First-principles data

Formula & Space group & System & Theory & Remark & Result \\
\hline
A-type La2O3 & - & missing lanthanum atom paired with an iron substitutional on lanthanum, ground-state configuration along the migration path & hybrid DFT (HSE06) & a rival form or path lies close; the supercell may bias an open shell's anisotropy; not checked against measurements & lowest principal value of the elastic dipole (positive if it expands the crystal) (charge -3, Fermi level at the valence band top) -3.8 eV; middle principal value of the elastic dipole (positive if it expands the crystal) (charge -3, Fermi level at the valence band top) 0.5 eV; highest principal value of the elastic dipole (positive if it expands the crystal) (charge -3, Fermi level at the valence band top) 3.4 eV \\
rhombohedral LaAlO3 & No. 167 & chlorine interstitial, ground-state configuration along the migration path & hybrid DFT (HSE06) & rough, as the host's stress is far from linear; a rival form or path lies close; depends on the cell's size; not checked against measurements & lowest principal value of the elastic dipole (positive if it expands the crystal) (charge +1, Fermi level at the valence band top) 21.2 eV; middle principal value of the elastic dipole (positive if it expands the crystal) (charge +1, Fermi level at the valence band top) 31.1 eV; highest principal value of the elastic dipole (positive if it expands the crystal) (charge +1, Fermi level at the valence band top) 49.6 eV \\
cubic BAs & F-43m & vacancy of B next to interstitial H, in its lowest form at each charge & DD-r2SCAN & not checked against measurements & lowest principal value of the elastic dipole (positive if it expands the crystal) (charge 0) 0.5 eV; middle principal value of the elastic dipole (positive if it expands the crystal) (charge 0) 0.5 eV; highest principal value of the elastic dipole (positive if it expands the crystal) (charge 0) 8.6 eV \\
InGaZnO4 & No. 10 & titanium substitutional on gallium, cation-ordered cell, minimum-energy defect configuration for every charge state & DD-r2SCAN & not checked against measurements & lowest principal value of the elastic dipole (positive if it expands the crystal) (charge +1, Fermi level at the valence band top) 1.0 eV; middle principal value of the elastic dipole (positive if it expands the crystal) (charge +1, Fermi level at the valence band top) 2.0 eV; highest principal value of the elastic dipole (positive if it expands the crystal) (charge +1, Fermi level at the valence band top) 8.3 eV \\